{"compound": "NaCaIBr2", "space_group": "Cmcm", "method": "DD-RSH-CAM with spin-orbit coupling", "calculated difference between the lowest direct and fundamental band gaps (E_dir − Eg) in DD-RSH-CAM [eV]": 0.03}
{"compound": "Ga₂SnI₄", "space_group": "C2/m, no. 12", "method": "DD-RSH-CAM with spin-orbit coupling", "calculated difference between the lowest direct and fundamental band gaps (E_dir − Eg) in DD-RSH-CAM [eV]": 0.10}